Crystal & Case & Functional & Remark & Ionisation energy of occupied level 7, counted from the highest, degenerate levels grouped [eV] & Ionisation energy of occupied level 8, counted from the highest, degenerate levels grouped [eV] & Ionisation energy of occupied level 9, counted from the highest, degenerate levels grouped [eV] & Ionisation energy of occupied level 10, counted from the highest, degenerate levels grouped [eV] & Ionisation energy of occupied level 11, counted from the highest, degenerate levels grouped [eV] & Ionisation energy of occupied level 12, counted from the highest, degenerate levels grouped [eV] \\
\hline
gaseous CF2=CFCH=CH2 & name: 1,1,2-trifluoro-1,3-butadiene & G0W0@ωB97X-D3(BJ)//ωB97X-D3(BJ) & - & 16.6 & 16.8 & 17.5 & 18.6 & 19.4 & 19.9 \\
gaseous W(CO)5(py) & name: pentacarbonyl(pyridine)tungsten & G0W0@ωB97X-D3(BJ)//ωB97X-D3(BJ) & not checked against measurements & 13.3 & 13.9 & 13.9 & 14.3 & 14.9 & 14.9 \\